Computed values

A Zn atom (bonded to 3 O; to 4 O without the defect; 2.55 Å from the defect) at an O vacancy holding two H (charge +2; as one H on metal and a hydroxyl; the missing O was bonded to 2 In and 1 Zn; nearest metals In at 2.0 Å, Zn at 2.5 Å, Zn at 2.8 Å, Zn at 3.7 Å and Ga at 4.0 Å) in reduced-density amorphous InGaZnO4 (ρ = 4.75 g cm⁻³) was studied in HSE06 on r2SCAN geometries (remark: such values missed their lab check; a learned potential made the glass; includes a lasting rearrangement of the glass), where its nuclear quadrupole coupling constant C_Q of ⁶⁷Zn equals 57.8 MHz.